First-principles data

r2SCAN meta-GGA predicts that the (110) surface of Pt3Ni (space group Pmmm) (6.6 Å film) has a density of states within about 0.2 eV of the Fermi level of 1.075 states/eV per atom, a spin polarisation near the Fermi level of -54.36 % and a largest spin moment on one atom of 1.225 μB.
DFT (PBEsol) gives the (11-20) hexagonal intermetallic SrMgZn surface (space group P-6m2, no. 187) (slab thickness = 7.2 Å) (remark: doubtful) a density of states within about 0.2 eV of the Fermi level of 0.896 states/eV per atom.